DFT results

| Compound | System | Theory | Remark | Quadrupole coupling constant C_Q of ¹¹⁵In [MHz] |
|---|---|---|---|---|
| melt-quenched amorphous InGaZnO4 (quench rate 270 K/ps) | In atom (bonded to 6 O at 2.10 to 2.30 Å), pristine, quenched model 1 | r2SCAN with semicore states | such values missed their lab check, which had only other elements; a learned potential made the glass | 223 |